r²SCAN+rVV10 run on clean (100)-oriented TiN surface, reaction IMe → C5H8N2* (in which its C bonds to the surface's N; IMe = 1,3-dimethylimidazol-2-ylidene), slab cell with a surface area of 1.16 nm² finished: final-state (FS) bond length of the new C–N bond = 1.46 angstrom
r²SCAN+rVV10 run on amorphous Si3N4, surface groups: 4.3 NH2/nm² + 4.3 NH/nm², reaction N-H* + EtI → N-C2H5* + HI (EtI = iodoethane), slab cell with a surface area of 1.16 nm² (remark: its edge-sharing tetrahedra may be unusually reactive; one patch of a glass that a learned potential made; the slab has a lower form) finished: final-state (FS) bond length of the new C–N bond = 1.46 angstrom